| Formula | Symmetry | System | Method | Result |
|---|---|---|---|---|
| GaZn2Ag8(1 1 0) surface | C2/m, #12 | 7.8 Å thin film | LDA | vacuum work function 4.59 eV |
| SrRuOsO6 | P312 | (11-20) surface, 5.3 Å film | PBEsol | CBM depth below vacuum 3.71 eV |
| YScAgZn | F-43m | (110) surface, 9.8 Å film | PBEsol | surface formation energy 1.19 J m-2 |
| Pb2SrTe2Se | C2, #5 | - | GLLB-SC | orientationally averaged effective hole mass (harmonic average) 0.286 m_e |
| Bi2LuYO8 | C2, #5 | - | r2SCAN | G_VRH 59.24 GPa; Young's modulus (Voigt–Reuss–Hill average) 156.3 GPa; Poisson's ratio (Voigt–Reuss–Hill average) 0.320; longitudinal sound velocity v_l (polycrystalline) 5.082 km s⁻¹; shear sound speed (polycrystalline) 2.616 km s⁻¹; Debye temperature (elastic) 371.4 K |
| Ir3VY2 | R-3m, #166 | neutral Y-site vacancy (v_Y), supercell size: 24 atoms | r2SCAN | density of states N(E) averaged over approximately E_F ± 0.4 eV 0.614 states/eV per atom |
| CaBa2B2S6 | C2/m, #12 | Se at the S position (SeS) (site 1 of 2), 1/18 substitution | optB88-vdW | theoretical max. energy gap near E_F 2.146 eV; theoretical ε(lowest unoccupied) − ε(highest occupied) 2.146 eV |
| InCu2LaO4(11-20) surface | P-3m1, #164 | 5.4 Å thin film | r2SCAN | surface formation energy 0.77 J m-2 |